Calculated properties

* LaMg<sub>2</sub>Ge [No. 123]: r2SCAN ε<sub>2</sub>^inter(0.5 eV) 24, ε<sub>2</sub>^inter(0.75 eV) 25, ε<sub>2</sub>^inter(1 eV) 22, ε<sub>2</sub>^inter(1.25 eV) 19, ε<sub>2</sub>^inter(1.5 eV) 20, ε<sub>2</sub>^inter(2 eV) 22